DFT results

Q: What does DFT (PBEsol) give for a neutral vacancy on the Mo sublattice (next to 8 Mo) in Ta-Mo compound TaMo₂ [#123] (supercell of 24 atoms)?
A: The electronic DOS in a window of about ±0.4 eV centered on the Fermi energy is 0.736 states/eV per atom.

Q: What does r2SCAN meta-GGA give for a (112̄0)-oriented slab of titanium oxide (Ti₂O₃) (~8 Å thick, outermost O replaced by S)?
A: The electronic DOS in a window of about ±0.2 eV centered on the Fermi energy is 0.396 states/eV per atom.

Q: What does MS2 give for GaSb-I?
A: The calculated band-gap energy is 0.28 eV.
As measured, it has a band gap of 0.7 eV (ZnS type, 298 K).

Task: estimate the r2SCAN meta-GGA result for CsRu2P2 [I4/mmm].
Answer: elastic constant C33 59.49 GPa, elastic constant C44 20.56 GPa, ν (Hill average) 0.253, longitudinal sound speed in the polycrystalline material 4.256 km s⁻¹, aggregate shear-wave velocity VS 2.447 km s⁻¹ and ΘD (elastic) 284.8 K

Q: What does HSEsol give for a nanosheet of As₂SSe₂ [#166] (2 layers thick)?
A: The valence band maximum below the vacuum level is 5.56 eV.

Q: What does HSE06 hybrid DFT give for a (001) slab of Zr-Sn compound Zr₃Sn [#63] (10.3 Å thick)?
A: The work function is 4.08 eV.

Task: estimate the r2SCAN+D3(BJ)-ATM result for a neutral O interstitial in BaZnO2 [Cmcm] (32-atom cell, from the pure elements).
Answer: formation enthalpy 0.47 eV

Q: What does HSE06 hybrid DFT give for Cu₂AgAsS₄ [#42]?
A: The calculated band-gap energy is 1.31 eV.

Task: estimate the optB88-vdW result for a nanosheet of LuOBr [#166] (1L).
Answer: valence band maximum below the vacuum level 7.41 eV

Task: estimate the SevenNet-0 (machine-learned potential) result for a neutral Zr-on-Cu antisite in zirconium copper antimonide (Zr₅CuSb₃) [#193] (36-atom supercell, elemental reference states).
Answer: formation enthalpy 1.42 eV

Task: estimate the HISS+SOC result for a sheet of CaThI6 [C2/m] (2 layers).
Answer: conduction band minimum below the vacuum level 3.48 eV

Task: estimate the r2SCAN meta-GGA result for a (100) slab of CoTiGeSi [#31] (3.8 Å thick).
Answer: electronic DOS in a window of about ±0.2 eV centered on the Fermi energy 1.046 states/eV per atom

Q: What does HSE06 hybrid DFT give for a neutral Mg-on-Pb antisite (site 1 of 2) in magnesium lead selenide (MgPb₄Se₅) [#12] (30-atom supercell, elemental reference states)?
A: The formation enthalpy is -1.36 eV.

Task: estimate the DFT (PBEsol) result for a (001) slab of Tm [#225] (7.5 Å thick).
Answer: surface energy γ 0.74 J m-2

Q: What does MACE-MPA-0 (machine-learned potential) give for a neutral O vacancy (next to 2 Nb) in Ca2Nb3O8 [C2/m] (26-atom cell, from the pure elements)?
A: The formation enthalpy is 5.49 eV.

Q: What does HSE06 hybrid DFT give for ordered Sr₁.₅Ca₀.₅Zn [#99]?
A: The electronic DOS in a window of about ±0.2 eV centered on the Fermi energy is 0.660 states/eV per atom.

Q: What does BEEF-vdW give for a (001) slab of Zr-Rh-Ni compound Zr₂RhNi₆ [#12] (12.0 Å thick)?
A: The work function is 4.96 eV.

Q: What does r2SCAN+D3(BJ)-ATM give for the Ti-Zn-Al compound Ti₂ZnAl₃ [#10]?
A: The electronic DOS in a window of about ±0.4 eV centered on the Fermi energy is 0.461 states/eV per atom.

Task: estimate the DFT (PBEsol) result for a (100) slab of GaIn₃As₂Sb₂ [#12] (6.7 Å thick).
Answer: average nearest-neighbor distance 2.743 Å, separation of the film's two opposite outermost atomic planes 5.496 Å and closest atom–atom distance 2.686 Å

Task: estimate the LAK result for a neutral Pt-on-Al antisite (site 4 of 4) in Ti-W-Pt-Al compound TiWPt₂Al₄ [#25] (supercell of 32 atoms).
Answer: electronic DOS in a window of about ±0.4 eV centered on the Fermi energy 0.550 states/eV per atom

Task: estimate the HISS result for a (010) slab of Ag₄SiSe₄ [#8] (13.2 Å thick).
Answer: calculated lowest direct band-gap energy E_dir 1.006 eV

Q: What does r2SCAN meta-GGA give for a (010) slab of cadmium telluride (CdTe) [#61] (4.6 Å thick)?
A: The conduction band minimum below the vacuum level is 3.23 eV.
Experimentally, CdTe (F-43m) has an electron affinity of 4.28 eV (p-type).

Q: What does PBEsol0 give for a neutral Sb vacancy in Sr2ZnNSb [P21/m] (30-atom cell)?
A: The calculated largest gap near EF is 0.839 eV, the calculated E_gap (HOMO-LUMO) is 0.000 eV, the net μ_spin per cell is 1 μB and the largest on-site spin moment is 0.062 μB.

Task: estimate the HSE06 hybrid DFT result for a (010) slab of Al₂PdPt₂Zr₃Mg [#38] (12.4 Å thick) (remark: doubtful: it includes the strain energy of another functional's geometry).
Answer: surface energy γ 2.19 J m-2